Calculated properties

- Al(N(CH3)2)(EtCp) adsorbed on Al-terminated NiAl(100): rev-vdW-DF2 (remark: an adsorbate's ring lies on the surface, and has nearly left its metal) nearest-neighbor distance from adsorbate Al to surface Al 2.54 Å, shortest adsorbate-to-substrate C–Al bond distance 2.02 Å, shortest adsorbate-to-substrate N–Al bond distance 2.02 Å, r_max(C–C), adsorbate-internal bonds 1.57 Å, aluminum–carbon bond length in the adsorbate 1.97 Å, aluminum–nitrogen bond length in the adsorbate 1.97 Å
- AlH(dmap) adsorbed on Al-terminated Ni2Al3(10-11), dmap: 1-dimethylamino-2-propoxide: rev-vdW-DF2 nearest-neighbor distance from adsorbate Al to surface Al 2.48 Å, shortest adsorbate-to-substrate Al–Ni bond distance 2.98 Å, shortest adsorbate-to-substrate O–Al bond distance 1.90 Å, shortest adsorbate-to-substrate H–Al bond distance 1.78 Å, r_max(C–C), adsorbate-internal bonds 1.53 Å, aluminum–oxygen bond length in the adsorbate 1.88 Å